Calculated properties

Compound; Space group; Functional; Result; lab value
TiO (titanium(II) oxide); R3̄; r2SCAN; "density ρ 4.99 g/cm^3; cohesion energy 6.48 eV per atom; total DOS at the Fermi energy 0.463 per eV per atom"; TiO (phase not stated): density = 4.9 g/cm³, cohesive energy = 1238.8 kJ/mol (atomisation enthalpy at 298 K)
Ag₂Br₂Cl₂Zn; F4̄3m; r2SCAN+U, scaled to measurement; E_em(Mn²⁺) from r²SCAN+U 2.51 eV; -